Computed values

Task: estimate the r2SCAN+rVV10 result for a (01-13)-oriented surface of CeThO4 (space group P-3m1) (remark: may be polar).
Answer: surface formation energy 1.33 J m-2

Task: estimate the HSE06, as a correction to r2SCAN result for a (001)-oriented surface of ReSb5O12(SO4)4 (space group P-1).
Answer: HSE06 ionization potential 10.42 eV and electron affinity χ calculated with HSE06 7.43 eV